{"formula": "orthorhombic Mg2PI", "sg": "Pna2_1, #33", "xc": "HSE06", "magnetic moment [μ_B/atom]": 0.00}